GeN4O2Si2Ti [P1, #1] | r2SCAN+rVV10 (remark: doubtful: it includes the strain energy of another functional's geometry) | ΔE_mix vs. Cc GeSiN2O and Cc TiSiN2O 9.949 meV atom⁻¹